crystal, symmetry, system, method, volume [Å³/atom]
K1 La1 O6 Zr2, "Pmma, No. 51", -, CHGNet 0.3.0 (machine-learned potential), 14.4
ordered PtSi0.25Ge0.75, "Pm, No. 6", -, PET-OMat-S (machine-learned potential), 16.4
ordered SrHf0.5Ti0.5O3, "P4/mmm, No. 123", external pressure of 10 GPa, GGA-PBEsol, 12.2
Y2GeSiO7, Cm, -0.5% biaxial strain in the (010) plane, SevenNet-l3i5 (machine-learned potential), 13.9
ordered Nb4NiSn0.5Si0.5, "P422, No. 89", -, PET-OMat-S (machine-learned potential), 17.1
ordered Ta0.5Nb0.5N, "Cm, No. 8", -, r²SCAN, 13.0
CsGaOS, Pmm2, -, WC, 23.2
Ge4 Mo2 Si4 Ta1 W1, "Imm2, No. 44", external pressure of 10 GPa, MACE-MPA-0 (machine-learned potential), 14.0